Calculated properties

compound & system & theory & remark & ΔE$_{B}$(As 3d5/2) relative to the substrate line [eV] & initial-state As 3d5/2 chemical shift referenced to the substrate signal [eV] & final-state contribution to the As 3d5/2 core-level shift relative to the substrate peak [eV] \\
\hline
GaAs(100)-(2×2), ending in As-S pairs & surface As atom (bonded to S and 2 Ga; level with the surface's top heavy atom; one of 4 alike) & r2SCAN ΔSCF on r2SCAN+rVV10 geometries & its lab check passed, but had no case like this & 0.38 & 0.27 & 0.11 \\